DFT results

- Fe3Co4Zn in R-3m, dilute Cu solute: r²SCAN Cu solution enthalpy 0.24 eV, ΔH_sol(Cu) at saturation 0.39 eV, misfit volume of Cu 2.2 Å³, change in heat of solution ΔH_sol on going from the elemental reference to saturation 0.15 eV
- monoclinic Sc₅Sr₂O₉ in C2/m, (1 0 2̄)-oriented surface: r²SCAN work function 2.65 eV
- monoclinic LuTmCl₆ in C2/c: r²SCAN ρ_calc 3.76 g/cm3, formation energy with respect to competing phases 1 meV per atom
- Y2CuScO6 in P-1: r²SCAN average volume per atom 12.2 Å3/atom
- orthorhombic ZrHf₂N₄ in Cmcm, (1 3 0)-oriented surface: r²SCAN specific surface energy 1.76 J/m2
- triclinic Cu₅CdSi₈O₂₄H₄ in P1̄: r2SCAN+U+rVV10 E_form -2.16 eV/atom
- tetragonal OsAlLaBaSiO₃ in P4/nmm: r²SCAN ρ_calc 7.61 g/cm3, formation energy with respect to competing phases 107 meV per atom, cohesive energy (E_coh) 6.22 eV/atom, density of states at the Fermi level 0.18 per eV per atom
- monoclinic Al₃BiTe₆ in C2/m: r2SCAN+rVV10 incompressibility 28 GPa